First-principles data

The etch step (*N)2SiF2 + HF(g) + H2O(g) → (*N)SiF3 + *NH + H2O(g) (HF breaking the Si-N back bond, with H2O as the proton's relay; once the site has reacted with 1 HF) on amorphous Si3N4 slab bearing 4.3 NH2 and 4.3 NH per square nanometer of surface (central Si with r(Si–F) = 1.59, 1.61 Å and r(Si–N) = 1.73, 1.75 Å before reaction, scissile bond 1.73 Å, A_cell = 1.16 nm²) was studied in r2SCAN+rVV10 (remark: one patch of a glass that a learned potential made; one site of one small amorphous model; the surface is metastable, as it has a lower form), where its Hirshfeld charge of the reacting N atom (at the transition state) equals -0.23 e, its Hirshfeld charge of the reacting F atom (at the transition state) equals -0.32 e and its Hirshfeld charge of the reacting O atom (at the transition state) equals -0.25 e.